Computed values

According to r²SCAN, KBa2Bi2O7 [#107] has a real dielectric function ε1(633 nm) of 0.78 and an imaginary part of the dielectric function at 633 nm of 0.33. At the r2SCAN+rVV10 level, the 121Sb Mössbauer spectrum of Tm3Sb [P42/n] shows an isomeric shift of Sb referred to InSb of 2.00 mm/s, a Sb quadrupole coupling constant of 1.23 mm/s, a zz component of the Sb electric-field-gradient tensor in its principal axis system of -2.80 ×10²¹ V/m² and an antimony electric field gradient (EFG) asymmetry parameter of 0.30. At the r2SCAN+U level, CdUF6 [#225] shows a spontaneous magnetization of 0.14 T. At the r²SCAN level, SrPdPtIn2 [P4/nmm] shows a N(EF) of 0.48 per eV per atom. According to r²SCAN, WRuIr2 [#63] has an ε2^inter(3 eV) of 38 and an ε2^inter(5 eV) of 15. At the r2SCAN+U level, Na2MnFeO4 [P2/m] shows an energy offset ΔE to the next same-spin valence band of 1.48 eV. At the r²SCAN level, NbV5Ir2 [#115] shows a shortest V–V distance of 2.39 Å, a shortest Nb–V distance of 2.42 Å and a shortest V–Ir distance of 2.67 Å. According to r²SCAN, ScZrZn6 [#187] has a calculated bandgap of 0.0 eV.